Calculated properties

TaSbO5 (No. 6); DFT (PBEsol); average distance from the Sb site to its 6 nearest neighbors: 1.984 angstrom
chromium molybdenum nitride (CrMoN2) (No. 164), +2.4% biaxial strain in the (0001) plane; DFT (PBE) (remark: doubtful); calculated band gap: 0.0 eV
ScInSi2O7 (No. 5); SevenNet-l3i5 (machine-learned potential); K0: 153 GPa
iridium germanide (IrGe) (No. 62), +0.5% biaxial strain in the (001) plane; TPSS; electronic DOS in a window of about ±0.2 eV centered on the Fermi energy: 0.529 states/eV per atom; ΔE vs. the undeformed cell: 0.661 meV atom⁻¹; average in-plane stress (tensile positive): 1.298 GPa
yttrium niobium copper silicide (YNbCu2Si4) (No. 99); DFT (LDA) (remark: doubtful: it includes the strain energy of another functional's geometry); heat of formation: -0.5 eV atom⁻¹
scandium indium gallium nitride (Sc2In2GaN5) (No. 8); MS2; orientationally averaged effective hole mass (harmonic average): 0.473 m_0
vanadium platinum sulfide (VPtS4) (No. 10); PBE+D3(BJ); cell volume per atom: 17 Å^3/atom
Nb9Ni4Ge (I4/mcm); DFT (PBE); net spin moment: 0.0 μB/atom